r²SCAN gives neutral hydrogen at an interstitial site (Hᵢ) in Mg₄HfTiO₈ (C2/m) (28-atom supercell, referenced to the pure elements) (remark: doubtful) a formation energy of 1.17 eV.

SevenNet-l3i5+D3(BJ) (machine-learned potential) gives the neutral oxygen vacancy (V_O) in spinel zinc gallium oxide (28-atom supercell, referenced to the pure elements) a formation energy of 5.40 eV.